Calculated properties

Zn2In3 (P6_3/mmc), neutral vacancy on the zinc sublattice, 30-atom cell
functional: r2SCAN meta-GGA
mean outward shift of the defect site's first shell of neighbours: -0.135 Å
largest shift of a host atom: 0.221 Å

NbMo, (110) film, about 9 Å thick
functional: HSE06 hybrid DFT
density of states within about 0.2 eV of the Fermi level: 0.695 states/eV per atom